Compound; Space group; Case; Theory; Remark; Energy of substitution [eV]
cubic BaSnO3; Pm-3m, No. 221; Co(Sn) defect, substituted fraction x = 1/8; HSE06; doubtful: it includes the strain energy of another functional's geometry; 3.6
InGa2BAs4; R3m; Hg substituting for In, 1 in 4; PET-OMat-S (machine-learned potential); -; 0.7
cubic LiBa2RuO6; Fm-3m, No. 225; Sr(Ba) defect, substituted fraction x = 1/8; PET-OMat-S (machine-learned potential); -; 0.0
Hf2ZrTiSe8; -; S substituting for Se (site 2 of 4) in a sheet, 1 in 16; LDA; doubtful: it includes the strain energy of another functional's geometry; -0.6
tetragonal Co2Al3; I4/mmm, No. 139; Cu(Co) defect, substituted fraction x = 1/10; mBEEF; doubtful: it includes the strain energy of another functional's geometry; 1.1
tetragonal In2Al5Sb7; I-4m2, No. 119; Si(Al) defect (site 3 of 3), substituted fraction x = 1/10; r2SCAN-L; doubtful: it includes the strain energy of another functional's geometry; 1.8
tetragonal MgRuFeP2; I-4m2, No. 119; Pt(Ru) defect, substituted fraction x = 1/5; PET-OMat-S (machine-learned potential); -; 0.7
hexagonal WMo2VTe8; P-6m2, No. 187; Sb(W) defect, substituted fraction x = 1/4; r2SCAN+rVV10; doubtful; 2.6